DFT results

- Ag6PO5Br [F-43m, #216]: DFT-PBEsol lowest optical phonon at the zone centre (negative if imaginary) -52.81 cm⁻¹
- Ta3Nb4C2N5 [R3m]: MACE-MPA-0 (machine-learned potential) lowest optical phonon at the zone centre (negative if imaginary) -49.07 cm⁻¹